Calculated properties

| Crystal | Symmetry | Method | Result |
|---|---|---|---|
| Pt$_2$Rh$_3$Al$_5$ | P4/mmm, tetragonal | r²SCAN | density of states within about 0.2 eV of the Fermi level 0.393 states/eV per atom |
| GaAlPSb | P3m1 | r²SCAN | energy of formation -0.3 eV/atom |